First-principles data

Calculations on LaHf2Co9 (R-3m) with r2SCAN yield an electrons per atom (filled shells, Co 3d) of 7.8 and a band centre from the Fermi level (filled shells, Co 3d) of -2.61 eV.
With r2SCAN, we obtain for GeS5TaTl (P-1, No. 2) an electrons per atom (filled shells, Ta 5d) of 3.5, an electrons per atom (filled shells, S 3p) of 4.5 and a band centre from the valence band top (filled shells, S 3p) of -2.17 eV.
With r2SCAN, we obtain for AuPtRh2Sc4 (R-3m, No. 166) an electrons per atom (filled shells, Au 5d) of 9.6 and a band centre from the Fermi level (filled shells, Au 5d) of -5.57 eV.
With r2SCAN, we obtain for Ni3AuN (Pmmm) an electrons per atom (filled shells, Ni 3d) of 8.7, a band centre from the Fermi level (filled shells, Ni 3d) of -1.83 eV, an electrons per atom (filled shells, Au 5d) of 9.7, a band centre from the Fermi level (filled shells, Au 5d) of -4.56 eV, an electrons per atom (filled shells, N 2p) of 4.2 and a band centre from the Fermi level (filled shells, N 2p) of -6.85 eV.
With r2SCAN+U+rVV10, we obtain for Br6CrTl3 (P21/c, No. 14) an electrons per atom (filled shells, Tl 6s) of 1.9, a band centre from the valence band top (filled shells, Tl 6s) of -3.53 eV, an electrons per atom (filled shells, Tl 6p) of 0.8, an electrons per atom (filled shells, Cr 3d) of 4.5, a band centre from the valence band top (filled shells, Cr 3d) of -2.45 eV and an electrons per atom (filled shells, Br 4p) of 5.4.
Calculations on CrNdOSe2 (C2/m, No. 12) with r2SCAN yield an electrons per atom (filled shells, Se 4p) of 4.6 and a band centre from the Fermi level (filled shells, Se 4p) of -3.35 eV.
With r2SCAN, we obtain for O2ScTeY (P21/m, No. 11) an electrons per atom (filled shells, Y 4d) of 1.4, a band centre from the valence band top (filled shells, Y 4d) of -4.34 eV, an electrons per atom (filled shells, Sc 3d) of 1.3, a band centre from the valence band top (filled shells, Sc 3d) of -4.38 eV, an electrons per atom (filled shells, O 2p) of 4.9 and a band centre from the valence band top (filled shells, O 2p) of -4.64 eV.
With r2SCAN+rVV10, we obtain for CaNa2Te4U (P2/m, No. 10) an electrons per atom (filled shells, U 6d) of 2.4, an electrons per atom (filled shells, U 5f) of 2.9, a band centre from the Fermi level (filled shells, U 5f) of -1.13 eV, an electrons per atom (filled shells, Te 5s) of 1.7, a band centre from the Fermi level (filled shells, Te 5s) of -10.72 eV and an electrons per atom (filled shells, Te 5p) of 4.8.
With r2SCAN+rVV10, we obtain for CaCl2·2H2O (Pbcn, No. 60) an electrons per atom (filled shells, O 2p) of 5.1, a band centre from the valence band top (filled shells, O 2p) of -3.43 eV, an electrons per atom (filled shells, H 1s) of 0.4, a band centre from the valence band top (filled shells, H 1s) of -6.36 eV, an electrons per atom (filled shells, Cl 3p) of 5.7 and a band centre from the valence band top (filled shells, Cl 3p) of -0.82 eV.
Calculations on α-zinc orthophosphate with r2SCAN yield an electrons per atom (filled shells, Zn 3d) of 9.9, a band centre from the valence band top (filled shells, Zn 3d) of -4.03 eV, an electrons per atom (filled shells, P 3p) of 1.0, a band centre from the valence band top (filled shells, P 3p) of -5.16 eV, an electrons per atom (filled shells, O 2p) of 5.2 and a band centre from the valence band top (filled shells, O 2p) of -3.03 eV.
With r2SCAN+U, we obtain for CeNiO8V2 (P-3m1, No. 164) an electrons per atom (filled shells, Ce 5d) of 1.3, a band centre from the valence band top (filled shells, Ce 5d) of -3.47 eV, an electrons per atom (filled shells, Ce 4f) of 0.8, a band centre from the valence band top (filled shells, Ce 4f) of -1.93 eV, an electrons per atom (filled shells, Ni 3d) of 8.2 and a band centre from the valence band top (filled shells, Ni 3d) of -2.74 eV.
With r2SCAN, we obtain for Ca3PdZn3 (C2/m) an electrons per atom (filled shells, Pd 4d) of 9.7, a band centre from the Fermi level (filled shells, Pd 4d) of -3.06 eV, an electrons per atom (filled shells, Zn 3d) of 10 and a band centre from the Fermi level (filled shells, Zn 3d) of -7.35 eV.
Calculations on ScMgPdPt (F-43m) with r2SCAN yield an electrons per atom (filled shells, Sc 3d) of 1.8, a band centre from the Fermi level (filled shells, Sc 3d) of -2.89 eV, an electrons per atom (filled shells, Pd 4d) of 9.4, a band centre from the Fermi level (filled shells, Pd 4d) of -3.44 eV, an electrons per atom (filled shells, Pt 5d) of 9.2 and a band centre from the Fermi level (filled shells, Pt 5d) of -3.67 eV.
With r2SCAN, we obtain for CoIn2Sc3Y3 (P-62m, No. 189) an electrons per atom (filled shells, Y 4d) of 2.1, a band centre from the Fermi level (filled shells, Y 4d) of -1.36 eV, an electrons per atom (filled shells, Sc 3d) of 1.7, a band centre from the Fermi level (filled shells, Sc 3d) of -1.21 eV, an electrons per atom (filled shells, Co 3d) of 7.9 and a band centre from the Fermi level (filled shells, Co 3d) of -1.57 eV.
Calculations on AlMnRh2 (P4/mmm, No. 123) with r2SCAN yield an electrons per atom (filled shells, Rh 4d) of 8.5, a band centre from the Fermi level (filled shells, Rh 4d) of -2.78 eV, an electrons per atom (filled shells, Mn 3d) of 5.4, a band centre from the Fermi level (filled shells, Mn 3d) of -2.88 eV, an electrons per atom (filled shells, Al 3p) of 2.1 and a band centre from the Fermi level (filled shells, Al 3p) of -4.08 eV.
With r2SCAN+rVV10, we obtain for C13H12AgN3O3 (P-1) an electrons per atom (filled shells, N 2p) of 3.5, a band centre from the valence band top (filled shells, N 2p) of -5.41 eV, an electrons per atom (filled shells, H 1s) of 0.6 and a band centre from the valence band top (filled shells, H 1s) of -6.40 eV.